Computed values

DD-PBE0 run on N on O's site in amorphous InGaZnO4, at an O site originally bonded to Ga at 1.92 Å, Zn at 1.94 Å, Zn at 1.99 Å, Zn at 2.06 Å (remark: a learned potential made the glass; not checked against measurements, and a related check on crystals missed; a single hole may be bound too weakly; one site in one model) finished: (+/0) defect level below the bottom of the conduction band = 1.40 eV, (0/-) defect level below the bottom of the conduction band = 1.81 eV, (+/0) defect level above the top of the valence band = 2.02 eV, (0/-) defect level above the top of the valence band = 1.62 eV